gaseous Fe(CO)3(PF3), name: tricarbonyl(trifluorophosphine)iron / ωB97M-V//ωB97X-D3(BJ) (remark: a ground state's spin is unsure) / r_rms (ionized orbital, vertical ionization) 1.5 angstrom